crystal	space group	case	functional	remark	result
monoclinic Hf<sub>3</sub>NbO<sub>10</sub>Ti<sub>2</sub>	Cm, No. 8	-	r2SCAN	-	N(E) within ~0.4 eV of E<sub>F</sub> 0.183 states/eV per atom; spin polarisation near the Fermi level 46.15 %; largest atomic spin magnetic moment 1.038 Bohr magnetons
tetragonal Pd<sub>12</sub>Sn<sub>3</sub>Ti	P4/mmm, No. 123	antimony on the tin site (SbSn) (site 2 of 2), 1 in 6	PET-MAD-S 1.6 (machine-learned potential)	-	energy of substitution 0.4 eV
rhombohedral RbS<sub>2</sub>Sc(11-20)	R-3m, No. 166	9.5 Å film	r2SCAN+D3(BJ)-ATM	-	surface energy γ 0.7 J/m2
K₂NaScF₆	I4/m	-	LDA	-	calculated direct band gap 6.765 eV
tetragonal Cu<sub>5</sub>Mo(110)	P4/mmm, No. 123	3.6 Å film	HSE06	-	work function Φ 4.4 eV
orthorhombic ordered Hg<sub>0.5</sub>Zn<sub>0.5</sub>Te(100)	Pmn2<sub>1</sub>, No. 31	4.4 Å film	LDA	-	calculated direct band gap 1.871 eV
monoclinic Al<sub>2</sub>CaMg<sub>2</sub>N<sub>4</sub>	Cm, No. 8	neutral magnesium vacancy (VMg) (3-fold site), 27-atom cell, from the pure elements	LDA	doubtful: it includes the strain energy of another functional's geometry	formation enthalpy 5.8 eV
monoclinic Al<sub>2</sub>Ir<sub>2</sub>NiZnZr<sub>3</sub>	Cm, No. 8	hafnium on the zirconium site (HfZr) (site 1 of 2), 1 in 9	r2SCAN	-	N(E) within ~0.4 eV of E<sub>F</sub> 0.541 states/eV per atom
orthorhombic PtZn<sub>3</sub>	Pmmn, No. 59	-	r2SCAN+rVV10	-	N(E) within ~0.4 eV of E<sub>F</sub> 0.258 states/eV per atom
orthorhombic CuSn<sub>2</sub>Sr(001)	Cmcm, No. 63	9.0 Å film	HSE06	-	work function Φ 4.0 eV
tetragonal Cs<sub>2</sub>F<sub>5</sub>Zn	P4/mmm, No. 123	neutral hydrogen at an interstitial site (H<sub>i</sub>), 32-atom cell, from the pure elements	r2SCAN+SOC	-	formation enthalpy -3.1 eV
orthorhombic AgS<sub>4</sub>YZr	Imma, No. 74	iodine on the sulfur site (IS) (next to 1 Ag, 2 Y and 1 Zr), 1 in 16	HSE06	-	calculated largest spacing between adjacent energy levels near the Fermi level 1.468 eV; calculated energy separation between the highest filled and lowest empty states 0.000 eV
cubic AuGeLaSr	F-43m, No. 216	-	PBEsol	without LO-TO splitting	ω<sub>max</sub>(Γ) 136 cm^-1
AcAlS3	C2/m	As substituting for S (next to 2 Al), 1 in 18	PBEsol	-	energy of substitution 2.8 eV
trigonal AsGa<sub>5</sub>InSb<sub>5</sub>	P3m1, No. 156	neutral antimony-on-gallium antisite defect (SbGa) (site 5 of 5), 36-atom cell	LDA	doubtful	total spin magnetic moment of the cell 0.438 Bohr magnetons; largest atomic spin magnetic moment 0.098 Bohr magnetons
hexagonal ordered CaMg<sub>1.5</sub>Zn<sub>0.5</sub>(10-10)	P6<sub>3</sub>/mmc, No. 194	15.9 Å film	HSE06	-	N(E) within ~0.2 eV of E<sub>F</sub> 0.533 states/eV per atom
monoclinic ordered ScPtGa<sub>1.5</sub>Al<sub>0.5</sub>	Cm, No. 8	-	PBEsol	-	bulk modulus K 129 GPa
triclinic Pt<sub>3</sub>S<sub>5</sub>SnTe<sub>3</sub>	P1, No. 1	phosphorus on the tellurium site (PTe) (site 3 of 3), 1 in 6	rVV10	-	cell parameter a 3.824 Å; length of lattice vector b 6.579 Å; c-axis lattice parameter 11.33 Å; ⟨d⟩ from the doped site to its 3 NNs 2.448 Å; relative change in mean atomic volume -3.264 %
orthorhombic ordered Hf<sub>0.5</sub>Ti<sub>0.5</sub>SiO<sub>4</sub>	Immm, No. 71	-	MACE-MPA-0 (machine-learned potential)	-	enthalpy of formation -3.0 eV per atom
Fe3Co3Ni	I4mm	(110) surface, 3.5 Å film	PBEsol	-	N(E) within ~0.2 eV of E<sub>F</sub> 1.146 states/eV per atom; spin polarisation near the Fermi level -65.42 %; largest atomic spin magnetic moment 2.861 Bohr magnetons
rhombohedral ordered Cd<sub>0.75</sub>Hg<sub>0.25</sub>S<sub>0.5</sub>Se<sub>0.5</sub>(11-20)	R3m, No. 160	10.5 Å film	HSE12	-	VBM depth below vacuum 6.4 eV
trigonal B<sub>6</sub>NbTa<sub>2</sub>	P-31m, No. 162	-	r2SCAN+SOC	-	N(E) within ~0.4 eV of E<sub>F</sub> 0.310 states/eV per atom
4H-niobium diselenide	-	-	HSE06+D3(BJ)	-	N(E) within ~0.4 eV of E<sub>F</sub> 0.606 states/eV per atom
orthorhombic germanium disulfide(100)	Fdd2, No. 43	6.4 Å film	r2SCAN	-	VBM depth below vacuum 5.8 eV
Y2IrNi	Fm-3m	(110) surface, 9.5 Å film	HSE06	doubtful: it includes the strain energy of another functional's geometry	surface energy γ 1.2 J/m2
Al4PAsSb2	P3m1	neutral Sb vacancy (site 2 of 2), 32-atom cell	mBJ	doubtful: the moment doesn't fit the electron count, so bands are partly filled on this k-mesh	total spin magnetic moment of the cell 0.572 Bohr magnetons; largest atomic spin magnetic moment 0.035 Bohr magnetons
rhombohedral CrHf<sub>2</sub>Mo<sub>3</sub>	R-3m, No. 166	neutral chromium-on-molybdenum antisite defect (CrMo), 24-atom cell	HSE06	-	N(E) within ~0.4 eV of E<sub>F</sub> 0.456 states/eV per atom
InAlO3	R3c	(11-20) surface, 5.1 Å film	r2SCAN+D3(BJ)-ATM	-	VBM depth below vacuum 6.6 eV
tetragonal Al<sub>5</sub>Co<sub>2</sub>Ni<sub>3</sub>	P4/mmm, No. 123	neutral nickel vacancy (VNi) (site 2 of 2), 40-atom cell	PBEsol	-	mean radial displacement of the defect's first coordination shell (positive outward) -0.065 Å; largest displacement of a host atom 0.065 Å
triclinic GeSc<sub>5</sub>Te<sub>5</sub>	P-1, No. 2	iodine on the tellurium site (ITe) (site 3 of 3), 1 in 15	r2SCAN+SOC	-	N(E) within ~0.4 eV of E<sub>F</sub> 0.358 states/eV per atom
HfNi2Si2	P4/nmm	(100) surface, 3.7 Å film	HSE06	-	work function Φ 4.5 eV
trigonal Co<sub>6</sub>Cu<sub>3</sub>Ni	P3m1, No. 156	manganese on the copper site (MnCu) (site 2 of 3), 16.7% Mn	PBEsol	-	cell parameter a 2.461 Å; c-axis lattice parameter 20.17 Å; ⟨d⟩ from the doped site to its 12 NNs 2.421 Å; relative change in mean atomic volume -0.890 %